Simulation summary

Crystal & Symmetry & Case & Method & Remark & Result \\
\hline
hexagonal ScZr₈ & P6/mmm & - & LDA+SOC & - & D(E) averaged from about 0.2 eV below to about 0.2 eV above EF 0.772 states/eV per atom \\
trigonal Pd₂AuTe₆ & P3̄1m & under biaxial strain of -2.4% in the (0001) plane & DFT-PBEsol & doubtful & D(E) averaged from about 0.2 eV below to about 0.2 eV above EF 0.509 states/eV per atom \\
tetragonal Pt₂Ni₂Ru₃Rh & I4mm & - & DFT-PBEsol & - & D(E) averaged from about 0.2 eV below to about 0.2 eV above EF 1.211 states/eV per atom \\
C15b MgYNi₄ & - & +1% strain applied along the [110] axis & DFT-r2SCAN & - & D(E) averaged from about 0.2 eV below to about 0.2 eV above EF 0.762 states/eV per atom; energy relative to the unstrained structure 0.636 meV atom⁻¹; axial stress under uniaxial loading (tensile positive) 1.591 GPa \\
Mg3TaO4 & Cmmm & - & r2SCAN-L & - & D(E) averaged from about 0.2 eV below to about 0.2 eV above EF 0.324 states/eV per atom \\
orthorhombic V₂Pt₃ & Immm & pressurized to 4.5 GPa & DFT-PBEsol & - & D(E) averaged from about 0.2 eV below to about 0.2 eV above EF 0.799 states/eV per atom \\
rhombohedral Au₂Pb₅ & R3̄m & - & DFT-r2SCAN & - & D(E) averaged from about 0.2 eV below to about 0.2 eV above EF 0.517 states/eV per atom; GH 6.36 GPa; E_Hill 18.33 GPa; elastic stiffness coefficient c11 61.58 GPa; elastic stiffness coefficient c12 48.02 GPa; elastic stiffness coefficient c13 50.94 GPa \\
orthorhombic Ir₂NiCuAl₆ & Amm2 & pressurized to 2.5 GPa & DFT-PBEsol & - & D(E) averaged from about 0.2 eV below to about 0.2 eV above EF 0.333 states/eV per atom \\
Sc5FeAg4 & P4/mmm & - & DFT-r2SCAN & - & D(E) averaged from about 0.2 eV below to about 0.2 eV above EF 0.701 states/eV per atom \\
La2Rh4FeP3 & P-4m2 & - & DFT-HSE06 & - & D(E) averaged from about 0.2 eV below to about 0.2 eV above EF 0.298 states/eV per atom; spin polarization near the Fermi level -27.62 %; max. atomic spin moment ms 3.290 μB \\
rhombohedral Si₂HfVN₄ & R3m & - & DFT-r2SCAN & - & D(E) averaged from about 0.2 eV below to about 0.2 eV above EF 0.327 states/eV per atom; spin polarization near the Fermi level 21.41 %; max. atomic spin moment ms 1.801 μB \\
orthorhombic Cr₂Ni₂AgAu₃ & Fmmm & keeping the Cr₂Pd₂AgAu₃ lattice & DFT-HSE06 & - & D(E) averaged from about 0.2 eV below to about 0.2 eV above EF 0.219 states/eV per atom; spin polarization near the Fermi level -18.07 %; max. atomic spin moment ms 4.127 μB \\
orthorhombic SiGe₂ & Fddd & - & DFT-PBEsol & - & D(E) averaged from about 0.2 eV below to about 0.2 eV above EF 0.446 states/eV per atom \\
monoclinic AgSnGe₂Te₄ & P2/m & - & DFT-HSE06 & - & D(E) averaged from about 0.2 eV below to about 0.2 eV above EF 0.340 states/eV per atom \\
tetragonal SrIr₂Si₂ & I4/mmm & - & DFT-PBEsol & - & D(E) averaged from about 0.2 eV below to about 0.2 eV above EF 0.277 states/eV per atom; GH 93.76 GPa; E_Hill 225.6 GPa; elastic stiffness coefficient c11 287.3 GPa; elastic stiffness coefficient c12 109.5 GPa; elastic stiffness coefficient c13 63.94 GPa \\
monoclinic ZrVS₃Se & Pm & -0.75% strain applied along the [010] axis & vdW-DF & - & D(E) averaged from about 0.2 eV below to about 0.2 eV above EF 0.500 states/eV per atom; spin polarization near the Fermi level 87.65 %; max. atomic spin moment ms 1.159 μB \\
orthorhombic WV₂C & Cmcm & +3% uniaxial deformation along [100], cell otherwise fixed & AM05 & - & D(E) averaged from about 0.2 eV below to about 0.2 eV above EF 0.500 states/eV per atom \\
trigonal Ag₂TcF₆ & P3̄m1 & - & r2SCAN+rVV10 & doubtful: the average over energy may be far from the value at the Fermi level itself, and can even change the other way & D(E) averaged from about 0.2 eV below to about 0.2 eV above EF 1.642 states/eV per atom \\
orthorhombic Co₆PdNi & Pmm2 & - & DFT-r2SCAN & - & D(E) averaged from about 0.2 eV below to about 0.2 eV above EF 0.799 states/eV per atom; spin polarization near the Fermi level -66.00 %; max. atomic spin moment ms 1.907 μB \\
orthorhombic MnZr₃O & Cmcm & - & DFT (LDA) & - & D(E) averaged from about 0.2 eV below to about 0.2 eV above EF 0.700 states/eV per atom \\
tetragonal MgZrCu & P4/nmm & - & PBEsol+SOC & - & D(E) averaged from about 0.2 eV below to about 0.2 eV above EF 0.462 states/eV per atom \\
Ga4AlN2As3 & R3m & - & DFT (LDA) & - & D(E) averaged from about 0.2 eV below to about 0.2 eV above EF 0.072 states/eV per atom \\
tetragonal BaAg₂AlTe₄ & I4̄2m & keeping the BaAg₂AlSe₄ lattice & vdW-DF-cx & - & D(E) averaged from about 0.2 eV below to about 0.2 eV above EF 0.327 states/eV per atom \\
tetragonal ordered Sn₀.₅Si₀.₅As & I4̄2d & - & DFT-r2SCAN & - & D(E) averaged from about 0.2 eV below to about 0.2 eV above EF 0.086 states/eV per atom \\